First-principles data

Task: estimate the HSE06 result for Pt at an interstitial site (Pt(i)) in non-crystalline Si42.86N57.14 (⟨…⟩ over sites) (remark: this method missed its lab check in oxides; a learned potential made the glass; only 1 of 6 sites gave a value).
Answer: unrelaxed charge transition level from E_VBM, +2 → +3 in the +2 geometry -0.93 eV, EC − Et, vertical transition +2 → +3 5.03 eV, unrelaxed charge transition level from E_VBM, 0 → -1 in the 0 geometry 4.24 eV and EC − Et, vertical transition 0 → -1 0.24 eV

Q: What does HSE06 give for Cd replacing Al (Cd(Al)) in non-crystalline Al40O60 (⟨…⟩ over sites) (remark: this method missed its lab check; a learned potential made the glass)?
A: The unrelaxed charge transition level from E_VBM, 0 → -1 in the 0 geometry is 2.60 eV and the EC − Et, vertical transition 0 → -1 is 2.86 eV.

Task: estimate the HSE06 result for C on Si's site in amorphous HfSiO4 (mean over sites) (remark: this method missed its lab check; a learned potential made the glass; only 3 of 6 sites gave a value).
Answer: unrelaxed charge transition level from E_VBM, -1 → 0 in the -1 geometry 2.14 eV and EC − Et, vertical transition -1 → 0 3.82 eV

Task: estimate the HSE06 result for Cr on In's site in amorphous InGaZnO4 (mean over sites) (remark: this method missed its lab check; a learned potential made the glass; only 3 of 6 sites gave a value).
Answer: unrelaxed charge transition level from E_VBM, +1 → +2 in the +1 geometry -0.14 eV, EC − Et, vertical transition +1 → +2 2.89 eV, unrelaxed charge transition level from E_VBM, +1 → 0 in the +1 geometry 2.45 eV and EC − Et, vertical transition +1 → 0 0.21 eV

Task: estimate the HSE06 result for vanadium replacing La in non-crystalline La18.18Si18.18O63.64 (⟨…⟩ over sites) (remark: this method missed its lab check; a learned potential made the glass; often inside a band).
Answer: unrelaxed charge transition level from E_VBM, 0 → -1 in the 0 geometry 5.71 eV and EC − Et, vertical transition 0 → -1 0.12 eV